Computed values

formula & case & theory & remark & result \\
\hline
elementary step Pt(CH$_{2}$)* + * → Pt* + CH$_{2}$* on Pt(111) & - & harmonic transition-state theory on r2SCAN+rVV10//rev-vdW-DF2 & the same calculation in rev-vdW-DF2 missed its lab check on barriers & log10 of the forward rate constant in s⁻¹ (200 °C) 4.6; log10 of the forward rate constant in s⁻¹ (300 °C) 6.1; log10 of the forward rate constant in s⁻¹ (400 °C) 7.1; log10 of the backward rate constant in s⁻¹ (300 °C, per site at unit coverages) 8.5 \\
reaction Al(acac)(CH3)* → Al(acac)* + CH3* on Al/Ir-terminated IrAl(110) & acac: acetylacetonate & harmonic transition-state theory on rev-vdW-DF2 & this method missed its lab check on barriers & log10 of the forward rate constant in s⁻¹ (200 °C) 5.5; log10 of the forward rate constant in s⁻¹ (300 °C) 7.2; log10 of the forward rate constant in s⁻¹ (400 °C) 8.4; log10 of the backward rate constant in s⁻¹ (300 °C, per site at unit coverages) 6.7 \\
splitting of SiCl$_{2}$CH$_{2}$CHCH$_{2}$* into CH$_{2}$CHCH$_{2}$* and SiCl$_{2}$* on the CoSi$_{2}$(111) surface with silicon as the outermost layer & - & harmonic transition-state theory on RPBE//rev-vdW-DF2 & - & log10 of the forward rate constant in s⁻¹ (200 °C) 9.2; log10 of the forward rate constant in s⁻¹ (300 °C) 10.1; log10 of the forward rate constant in s⁻¹ (400 °C) 10.7; log10 of the backward rate constant in s⁻¹ (300 °C, per site at unit coverages) 10.1 \\
the reaction CH3C(C)CHC(CH3)CH2O* + O* → CH3C(C)CHC(CH3)CHO* + OH* on Ru(10-11) & - & harmonic transition-state theory on optB88-vdW//rev-vdW-DF2 & the same calculation in rev-vdW-DF2 missed its lab check on barriers & log10 of the forward rate constant in s⁻¹ (200 °C, per site at unit coverages) -0.9; log10 of the forward rate constant in s⁻¹ (300 °C, per site at unit coverages) 1.7; log10 of the forward rate constant in s⁻¹ (400 °C, per site at unit coverages) 3.5; log10 of the backward rate constant in s⁻¹ (300 °C, per site at unit coverages) -0.4 \\
Al(CH$_{3}$)Cl(ads) → AlCl(ads) + CH$_{3}$(ads) on Rh(111) & - & harmonic transition-state theory on RPBE//rev-vdW-DF2 & - & log10 of the forward rate constant in s⁻¹ (200 °C) 10.3; log10 of the forward rate constant in s⁻¹ (300 °C) 10.7; log10 of the forward rate constant in s⁻¹ (400 °C) 10.9; log10 of the backward rate constant in s⁻¹ (300 °C, per site at unit coverages) 11.3 \\
splitting of Al(C$_{2}$H$_{5}$)$_{2}$(CH$_{3}$)* into Al(C$_{2}$H$_{5}$)$_{2}$* and CH$_{3}$* on the Al$_{3}$Ti(110) surface with aluminum as the outermost layer & - & harmonic transition-state theory on RPBE//rev-vdW-DF2 & - & log10 of the forward rate constant in s⁻¹ (200 °C) 12.4; log10 of the forward rate constant in s⁻¹ (300 °C) 12.4; log10 of the forward rate constant in s⁻¹ (400 °C) 12.4; log10 of the backward rate constant in s⁻¹ (300 °C, per site at unit coverages) 7.8; log10 of the reaction probability per collision from the gas (300 °C) -7.5 \\
conversion of MoO(OH)Br$_{2}$* and H* to MoOBr$_{2}$* and H$_{2}$O* on the mixed Mo–N termination of β-Mo$_{2}$N(001) & - & harmonic transition-state theory on optB88-vdW//rev-vdW-DF2 & the same calculation in rev-vdW-DF2 missed its lab check on barriers; the saddle is only one stage's, and another may be higher; DFT didn't follow the whole path & log10 of the forward rate constant in s⁻¹ (200 °C, per site at unit coverages) -7.5; log10 of the forward rate constant in s⁻¹ (300 °C, per site at unit coverages) -3.8; log10 of the forward rate constant in s⁻¹ (400 °C, per site at unit coverages) -1.2; log10 of the backward rate constant in s⁻¹ (300 °C, per site at unit coverages) 9.2 \\
the reaction Ti(N(CH3)2)2Cp(NH)* → Ti(N(CH3)2)2CpN* + H* on N/Ti-terminated TiN(100) & - & harmonic transition-state theory on optB88-vdW//rev-vdW-DF2 & the same calculation in rev-vdW-DF2 missed its lab check on barriers & log10 of the forward rate constant in s⁻¹ (200 °C) -2.6; log10 of the forward rate constant in s⁻¹ (300 °C) 0.2; log10 of the forward rate constant in s⁻¹ (400 °C) 2.2; log10 of the backward rate constant in s⁻¹ (300 °C, per site at unit coverages) 5.8 \\